DFT results

a-Al–N (50 at.% Al and 50 at.% N), Hf dopant on an Al site, mean over sites by DFT-HSE06 (remark: this method failed its lab check in oxides; a learned potential made the glass; the carrier often lies away from the defect) -> (+/-) thermodynamic transition level above the valence band edge 3.02 eV, (+/-) thermodynamic transition level below the conduction band edge 0.50 eV
amorphous Al3O3N, O vacancy, mean over sites by DFT-HSE06 (remark: this method failed its lab check in oxides; a learned potential made the glass) -> (2+/+) thermodynamic transition level above the valence band edge 3.43 eV, (2+/+) thermodynamic transition level below the conduction band edge 1.14 eV, (+/0) thermodynamic transition level above the valence band edge 2.53 eV, donor ionization energy (+/0) 2.04 eV, (2+/0) thermodynamic transition level above the valence band edge 2.98 eV, (2+/0) thermodynamic transition level below the conduction band edge 1.59 eV
amorphous La2Si2O7, C on O's site, mean over sites by DFT-r2SCAN (remark: the same calculation in HSE06 failed its lab check; a learned potential made the glass) -> (2+/+) thermodynamic transition level above the valence band edge 1.68 eV, (+/0) thermodynamic transition level above the valence band edge 2.34 eV, acceptor ionization energy (0/-) 2.46 eV, (-/2-) thermodynamic transition level above the valence band edge 3.03 eV, (+/-) thermodynamic transition level above the valence band edge 2.40 eV, (0/2-) thermodynamic transition level above the valence band edge 2.74 eV
amorphous Si2N2O, Cl on N's site, mean over sites by DFT-HSE06 (remark: this method failed its lab check in oxides; a learned potential made the glass; the carrier often lies away from the defect) -> (2+/+) thermodynamic transition level above the valence band edge 2.12 eV, (2+/+) thermodynamic transition level below the conduction band edge 2.56 eV, (+/0) thermodynamic transition level above the valence band edge 1.77 eV, donor ionization energy (+/0) 2.91 eV